Simulation summary

* Si substituting for Mo at the coincidence interface of tetragonal MoSi2(110) with two sheets of graphene, 0.71 nm² of interface per antisite defect, lattices rotated 13.9° and matched at 4:13 surface cells, imposed graphene strains 2.1% and 1.8%: r2SCAN+rVV10 (remark: not checked against measurements; an idealized interface, with no sites tried inside the graphene) antisite segregation energy to the free MoSi2 fracture surface relative to a substitutional site in bulk MoSi2 (negative if bound) -4.72 eV
* the reaction SiCl2I* → SiCl2* + I* on Si-terminated TiSi(210) (axes b < c < a): harmonic transition-state theory on RPBE//rev-vdW-DF2 log10(k1/s⁻¹), forward step, T = 200 °C 11.7, log10(k1/s⁻¹), forward step, T = 300 °C 12.0, log10(k1/s⁻¹), forward step, T = 400 °C 12.1, log10(k_rev/s⁻¹) at 300 °C, per site at unit coverages 13.1
* loss of one H atom from adsorbed CNC(CH3)NC to the Ru(0001) surface, leaving CNC(CH2)NC* and H*: RPBE//rev-vdW-DF2 reaction barrier measured from the adsorbed reactant 1.44 eV
* unimolecular decomposition of RuI(CO)4(g) to Ru(CO)4(g) and I(g): PBE0-D3(BJ)//ωB97X-D3(BJ) (remark: not checked against measurements) BDE(0 K) 2.00 eV